DFT results

In experiments on CO2 (dry ice, Pa-3) at ambient pressure, the density is 1560 kg/m³, or 1.56 g/cm³.
Task: estimate the HSE06+D3 result for CO2 [P4_2/mnm] (at 0.5 GPa).
Answer: lattice parameter c 4.747 Å, ρ_calc 1.705 g cm⁻³, mean nearest-neighbour distance 1.162 Å, shortest center-to-vertex distance in the C coordination polyhedron 1.162 Å, maximum first-shell C–neighbour separation r_max 1.162 Å and change in cell volume -5.409 %

In experiments on unstrained HfGeO4 (scheelite, I41/a), a = 4.85, c = 10.5 Å.
Task: estimate the DFT (r2SCAN) result for HfGeO4 [I4_1/a] (+2.4% biaxial strain in the (110) plane).
Answer: lattice parameter c 10.73 Å, ρ_calc 8.264 g cm⁻³, mean nearest-neighbour distance 1.836 Å, shortest center-to-vertex distance in the Ge coordination polyhedron 1.777 Å, maximum first-shell Ge–neighbour separation r_max 1.794 Å and strain along the (110) plane normal -1.873 %

In the lab, unstrained Ni4W (tetragonal b.c., ordered, I4/m) shows a = 5.73, c = 3.553 Å (X-ray diffraction).
Q: What does DFT (r2SCAN) give for D1a Ni4W (-1.5% biaxial strain in the (110) plane)?
A: The lattice parameter c is 3.465 Å, the ρ_calc is 12.39 g cm⁻³, the mean nearest-neighbour distance is 2.471 Å, the shortest center-to-vertex distance in the W coordination polyhedron is 2.487 Å, the maximum first-shell W–neighbour separation r_max is 2.567 Å and the strain along the (110) plane normal is 1.593 %.

Task: estimate the DFT (r2SCAN) result for MgCu2WN4 [I-42m] (+1.5% uniaxial strain along [100]).
Answer: lattice parameter c 8.854 Å, ρ_calc 6.761 g cm⁻³, mean nearest-neighbour distance 1.933 Å, shortest center-to-vertex distance in the N coordination polyhedron 1.880 Å, maximum first-shell N–neighbour separation r_max 2.070 Å and average lateral strain -0.628 %

Q: What does DFT (PBEsol) give for CuMnHf4 [P4/mmm] (+1% uniaxial strain along [100])?
A: The lattice parameter c is 10.63 Å, the ρ_calc is 12.97 g cm⁻³, the mean nearest-neighbour distance is 2.763 Å, the shortest center-to-vertex distance in the Cu coordination polyhedron is 2.814 Å, the maximum first-shell Cu–neighbour separation r_max is 3.185 Å and the average lateral strain is -0.314 %.

Q: What does DFT (r2SCAN) give for TlSe-type InGaTe2 [I4/mcm] (-1% biaxial strain in the (100) plane)?
A: The lattice parameter c is 6.717 Å, the ρ_calc is 5.978 g cm⁻³, the mean nearest-neighbour distance is 2.825 Å, the shortest center-to-vertex distance in the Te coordination polyhedron is 2.648 Å, the maximum first-shell Te–neighbour separation r_max is 2.648 Å and the strain along the (100) plane normal is 0.831 %.

Task: estimate the DFT (r2SCAN) result for AlFe4Si3 [P4/mmm] (-1.6% biaxial strain in the (100) plane).
Answer: lattice parameter c 5.417 Å, ρ_calc 6.838 g cm⁻³, mean nearest-neighbour distance 2.332 Å, shortest center-to-vertex distance in the Al coordination polyhedron 2.365 Å, maximum first-shell Al–neighbour separation r_max 2.403 Å and strain along the (100) plane normal 0.990 %

Task: estimate the DFT (r2SCAN) result for NiCoVSi3 [R3m] (+1.5% uniaxial strain along [1-100]).
Answer: lattice parameter c 18.82 Å, ρ_calc 5.361 g cm⁻³, mean nearest-neighbour distance 2.319 Å, shortest center-to-vertex distance in the Si coordination polyhedron 2.314 Å, maximum first-shell Si–neighbour separation r_max 2.695 Å and average lateral strain -0.365 %

Measurements on unstrained Fe3B (phase not stated) find a density of 7.383 g/cm³ (X-ray).
Task: estimate the DFT (PBEsol) result for Fe3B [I-42m] (-3.6% biaxial strain in the (100) plane).
Answer: lattice parameter c 3.995 Å, ρ_calc 8.354 g cm⁻³, mean nearest-neighbour distance 2.079 Å, shortest center-to-vertex distance in the Fe coordination polyhedron 2.068 Å, maximum first-shell Fe–neighbour separation r_max 2.852 Å and strain along the (100) plane normal 3.633 %

Q: What does HSE06+D3 give for COSe [R3m] (+3% biaxial strain in the (10-10) plane)?
A: The lattice parameter c is 6.218 Å, the ρ_calc is 2.207 g cm⁻³, the mean nearest-neighbour distance is 1.340 Å, the shortest center-to-vertex distance in the C coordination polyhedron is 1.158 Å, the maximum first-shell C–neighbour separation r_max is 1.158 Å and the strain along the (10-10) plane normal is -1.484 %.

Experimentally, unstrained Ni3N (P6322) has a = 4.622, c = 4.306 Å. Experimentally, unstrained Ni3N (hexagonal, P6322) has a density of 7.66 g/cm³.
Task: estimate the DFT (r2SCAN) result for Ni3N [P6322] (+2% biaxial strain in the (10-10) plane).
Answer: lattice parameter c 4.326 Å, ρ_calc 8.067 g cm⁻³, mean nearest-neighbour distance 1.866 Å, shortest center-to-vertex distance in the Ni coordination polyhedron 1.866 Å, maximum first-shell Ni–neighbour separation r_max 1.886 Å and strain along the (10-10) plane normal -2.047 %

Q: What does hybrid DFT (HSE06) give for Sc2MgGeN4 [I-42m] (-1.5% uniaxial strain along [100])?
A: The lattice parameter c is 9.265 Å, the ρ_calc is 3.837 g cm⁻³, the mean nearest-neighbour distance is 1.965 Å, the shortest center-to-vertex distance in the Ge coordination polyhedron is 1.881 Å, the maximum first-shell Ge–neighbour separation r_max is 1.881 Å and the average lateral strain is 0.614 %.

Task: estimate the DFT (r2SCAN) result for Pd3Ni3Ag2AuSn6 [R3] (-2% biaxial strain in the (10-10) plane).
Answer: lattice parameter c 16.16 Å, ρ_calc 10.13 g cm⁻³, mean nearest-neighbour distance 2.607 Å, shortest center-to-vertex distance in the Ag coordination polyhedron 2.672 Å, maximum first-shell Ag–neighbour separation r_max 3.006 Å and strain along the (10-10) plane normal 1.989 %

Q: What does DFT (r2SCAN) give for MoTa2SiC4 [P3m1] (remark: doubtful: two programs disagree under PBEsol)?
A: The lattice parameter c is 11.12 Å.

Task: estimate the DFT (r2SCAN) result for Al4Ag [R-3m] (-3.6% uniaxial strain along [1-100]).
Answer: lattice parameter c 34.42 Å, ρ_calc 4.488 g cm⁻³, mean nearest-neighbour distance 2.799 Å, shortest center-to-vertex distance in the Ag coordination polyhedron 2.799 Å, maximum first-shell Ag–neighbour separation r_max 2.910 Å and average lateral strain 1.209 %

Task: estimate the DFT (r2SCAN) result for Pb3Ge2Sn [I-4m2] (remark: doubtful: two programs disagree under PBEsol).
Answer: lattice parameter c 19.91 Å